1. Ruddlesden–Popper Ti2Sr3O7, under biaxial strain of -1.6% in the (001) plane: revM06 theoretical band-gap energy 5.6 eV; vs observed: unstrained Ti2Sr3O7 (layered perovskite, I4/mmm): band gap 3.2 eV
2. ScNaS2O8 (P-3m1): HSE06 theoretical band-gap energy 6.1 eV